Simulation summary

compound, system, theory, remark, work function with the adsorbate [eV]
(2×2)-O_fcc/Ir(111) at θ_O = 0.25, "intact adsorbed COS, coverage 0.98 × 10¹⁴ cm⁻²", r2SCAN on r2SCAN+rVV10 geometries, "at best metastable, as a reacted form is lower", 6.05
"Ru(0001), with a quarter layer of O in hcp hollows (2×2)", "intact adsorbed SiMe3(NHSiMe3), coverage 0.99 per nm²", r2SCAN on r2SCAN+rVV10 geometries, -, 4.28
adsorbate-free Mo(110), "intact adsorbed N2H4, coverage 0.89 × 10¹⁴ cm⁻²", r2SCAN on r2SCAN+rVV10 geometries, -, 3.51
pristine NiAl(110), "intact adsorbed Zr(NMe2)4, coverage 1.08 × 10¹⁴ cm⁻²", r2SCAN on r2SCAN+rVV10 geometries, -, 3.36
"clean (010)-oriented NiSi surface (Pnma convention, b shorter than a and c)", "adsorbed atomic N, coverage 0.89 × 10¹⁴ cm⁻²", r2SCAN on r2SCAN+rVV10 geometries, "the thin slab distorts; the surface is metastable, as it has a lower form", 4.88
TiN(111) with a complete O monolayer at the would-be N positions and 1/3 ML of H bound to O, "reacted trimethyl(pyrrolidino)silane (turned into C7H18NSi (with H from the slab, with no bond to the surface)), coverage 1.08 × 10¹⁴ cm⁻²", r2SCAN on r2SCAN+rVV10 geometries, an idealized termination; other products may be lower, 1.97
adsorbate-free Cu(111), "reacted SiH3(NiPr2) (split into C6H16NSi (on Cu) and H (on Cu)), coverage 1.14 × 10¹⁴ cm⁻²", r2SCAN on r2SCAN+rVV10 geometries, other products may be lower, 3.82